First-principles data

Compound; Symmetry; System; Functional; Remark; Result
MgYNO; Pca21; on the lattice of MgLaNO; DFT-r2SCAN; doubtful; directionally averaged hole effective mass (harmonic mean) 0.852 m_e
InO6PbSbSr; No. 216; -; DFT-HSE06; doubtful; directionally averaged hole effective mass (harmonic mean) 1.231 m_e
SrPb2Se3; Immm; -; DFT-r2SCAN; -; directionally averaged hole effective mass (harmonic mean) 0.271 m_e
Ca3MgMo4O16; No. 5; under +1.5% shear between [001] and [010]; DFT-r2SCAN; doubtful; directionally averaged hole effective mass (harmonic mean) 4.283 m_e
C5H12Cl2N2Pd; No. 19; at p = 1.5 GPa; DFT-HSE06; doubtful; directionally averaged hole effective mass (harmonic mean) 3.976 m_e
Cd3S2Se4Zn3; No. 6; -; MGGAC; -; directionally averaged hole effective mass (harmonic mean) 0.439 m_e
Ba2H2S; No. 139; -; DFT-PBEsol; doubtful; directionally averaged hole effective mass (harmonic mean) 1.410 m_e
AsCaO6P; No. 149; -; DFT-r2SCAN; doubtful; directionally averaged hole effective mass (harmonic mean) 6.104 m_e
O8PbS2Zn; No. 147; -; DFT-PBEsol; -; "directionally averaged hole effective mass (harmonic mean) 2.287 m_e; G_H 28.89 GPa; Hill Young's modulus E_H 71.99 GPa; single-crystal elastic constant C11 81.62 GPa; single-crystal elastic constant C12 15.08 GPa"
O6ScSr2Ta; No. 123; -; DFT (LDA); doubtful; directionally averaged hole effective mass (harmonic mean) 1.420 m_e
C34H20F4O2; No. 2; at p = 3 GPa; HSE06+D3(BJ); doubtful; directionally averaged hole effective mass (harmonic mean) 1.600 m_e
Cd2SSe; No. 156; under +3.38% shear between [11-20] and [1-100]; DFT (LDA); -; directionally averaged hole effective mass (harmonic mean) 0.199 m_e
monoclinic Br4C; No. 15; -; r2SCAN+rVV10; doubtful; directionally averaged hole effective mass (harmonic mean) 5.302 m_e
Be2STe3Zn2; No. 25; at p = 1 GPa; mBJ; -; "directionally averaged hole effective mass (harmonic mean) 0.391 m_e; median optical transition energy 5.766 eV"
GaSe2; P1; +1.6% uniaxial strain along [100]; DFT-r2SCAN; -; "directionally averaged hole effective mass (harmonic mean) 1.557 m_e; energy relative to the unstrained structure 1.474 meV/atom; uniaxial normal stress (compression negative) 1.171 GPa"
C2H6N10O2; P-1; +1% biaxial strain in the (001) plane; r2SCAN+D3(BJ); doubtful; directionally averaged hole effective mass (harmonic mean) 5.415 m_e
Ge2N8PbSi3; No. 6; -; DFT-r2SCAN; doubtful; directionally averaged hole effective mass (harmonic mean) 1.914 m_e
Br2Cl4K2Te; No. 139; -; DFT-r2SCAN; -; directionally averaged hole effective mass (harmonic mean) 1.323 m_e
CdHg2MgS4; No. 25; -; DFT-PBEsol; -; "directionally averaged hole effective mass (harmonic mean) 0.245 m_e; G_H 16.59 GPa; Hill Young's modulus E_H 45.56 GPa; Poisson's ratio (Hill) 0.373; v_L (polycrystal) 3.808 km s⁻¹"
K2NaHfOF5; I4mm; -; DFT-PBEsol; -; directionally averaged hole effective mass (harmonic mean) 3.705 m_e
CdPb4SeTe4; No. 139; -; SCAN+rVV10; -; directionally averaged hole effective mass (harmonic mean) 0.128 m_e
Mg4S2Se3Sn; No. 166; -; DFT-r2SCAN; -; directionally averaged hole effective mass (harmonic mean) 0.824 m_e
C56H62Ge2; P-1; -; rVV10; doubtful; directionally averaged hole effective mass (harmonic mean) 0.892 m_e
C10H10Cl2HgN6O2; No. 2; -; r2SCAN+rVV10; doubtful; directionally averaged hole effective mass (harmonic mean) 1.728 m_e